- P_Si substitutional defect at the coincidence-site-lattice interface of Si-terminated CoSi2(111) and Ru(0001), one solute per 0.86 nm² of interface, lattice-matched at 7:13 surface cells with a 5.2° twist, mismatch strain of 2% and 2% taken up by Ru: DFT-PBEsol (remark: the same calculation in r2SCAN missed its lab check; an idealized interface, with no sites tried inside the Ru; the conductor would break within itself first) ΔW_sep per solute atom (Rice-Wang), solute on the CoSi2 fracture surface, negative for embrittlement -0.40 eV
- model 2 of the SiO2/Si(001) interface, Si atom (bonded to 4 O at 1.58 to 1.80 Å; 0.0 Å from the defect's centre; 1.5 Å into the amorphous SiO2 from the interface) at a Si dangling bond (backed by three O) (charge +1; 1.5 Å into the amorphous SiO2 from the interface) in a stack: PBEsol ΔSCF on HSE06 geometries (remark: atoms' shifts narrowly missed their lab check; one small model of the interface; the frozen core made Si's shifts 12% too large in test molecules; includes this model's interface dipole) binding-energy shift of the Si 2p photoemission line from its mean position in the defect-free Si interior 4.39 eV, ΔE_init(Si 2p) relative to the mean binding energy inside the defect-free Si 2.68 eV, final-state contribution to the Si 2p core-level shift relative to the mean line inside defect-free Si 1.71 eV
- amorphous In-Zn oxide (In:Zn = 1:3), Zn atom (with a share of the trapped electrons; neighbours O at 1.94, 2.03 and 2.13 Å; nearest metal Zn at 2.40 Å; 3.83 Å from the defect) at an O vacancy holding one H (charge -1; as H on metal; the missing O was bonded to 2 In and 2 Zn; nearest metals Zn at 1.8 Å, In at 2.0 Å, In at 2.3 Å, Zn at 2.4 Å and Zn at 3.3 Å): HSE06 on r²SCAN geometries (remark: such values missed their lab check; a learned potential made the glass; it may ionize in a larger cell; metals trap two of the electrons, and in HSE06 such forms are almost never as stable as charge +1) ⁶⁷Zn quadrupole coupling constant (C_Q) 17.4 MHz, quadrupolar asymmetry parameter η_Q 0.32
- hydroxylated wurtzite ZnO(0001), with 5.6 bridging OH per nm², reacted H2S (split into SH (on Zn) and H (on O)), coverage 0.92 per nm²: r²SCAN on r²SCAN+rVV10 geometries (remark: the slab has an unscreened polarization field; other products may be lower) change in vacuum level on adsorption (after minus before) 1.03 eV